First-principles data

According to HSE06, BiGa2Sb (P-4m2) ((2+2) SL) has a calculated energy gap of 0.00 eV.
According to MACE-MPA-0 (machine-learned potential), NiPd4Fe3 (I4/mmm) has a formation energy from the elements of -0.06 eV/atom.
According to TPSS, L10 IrV (P4/mmm) has a formation energy from the elements of -0.50 eV/atom.
According to PBEsol, RhCsS2 (R-3m) has a calculated energy gap of 0.94 eV.
According to r²SCAN, AuPtTaMg (P4mm) ((1+1) SL) has a volume per atom of 16.6 Å³ per atom.
At the r²SCAN level, Au2SrBaSi2 (P-6m2) ((1+1) SL) shows a crystal density of 7.236 g/cm³, an average nearest-neighbor distance of 2.810 angstrom, a length of lattice vector a of 4.309 angstrom, a c-axis lattice parameter of 9.632 angstrom, a mean Sr–neighbor distance (12 nearest neighbors) of 3.389 angstrom and a mean Ba–neighbor distance (12 nearest neighbors) of 3.538 angstrom.
According to rVV10, ScAgS2 (I-42d) has a formation energy from the elements of -1.24 eV/atom.
At the r²SCAN level, ZrSiO4 (I41/amd) (remark: doubtful) shows an electron effective mass m* of 3.60 m_0.
At the HSE06 level, CrB-type YGe shows a formation energy from the elements of -1.00 eV/atom.
At the SOGGA level, CdMnCs2Br6 (P-3m1) ((1+1) SL) shows a magnetization M of 0.50 μ_B/atom.
At the PBEsol level, AlScFe6N (P4/mmm) ((2+2) SL) shows a volume per atom of 11.2 Å³ per atom.
At the mBEEF level, IrCoVSi3 (R3m) ((2+2) SL) shows an electronic DOS in a window of about ±0.4 eV centered on the Fermi energy of 0.404 states/eV per atom.